Simulation summary

CsCl-type RhIn [Pm-3m] by r²SCAN -> C$_{abs}$/V of a small sphere in water (400–700 nm) 19 μm²/μm³, C$_{abs}$/V of a small sphere in water (700–1350 nm) 7.6 μm²/μm³
YGeSe [P4/nmm] by r²SCAN -> C$_{abs}$/V of a small sphere in water (400–700 nm) 24 μm²/μm³, C$_{abs}$/V of a small sphere in water (700–1350 nm) 4.4 μm²/μm³
Pd$_3$Te$_4$ [C2/m] by r²SCAN -> C$_{abs}$/V of a small sphere in water (400–700 nm) 25 μm²/μm³, C$_{abs}$/V of a small sphere in water (700–1350 nm) 3.4 μm²/μm³
BaMg$_2$AgGa [I4mm] by r²SCAN -> C$_{abs}$/V of a small sphere in water (400–700 nm) 21 μm²/μm³, C$_{abs}$/V of a small sphere in water (700–1350 nm) 4.4 μm²/μm³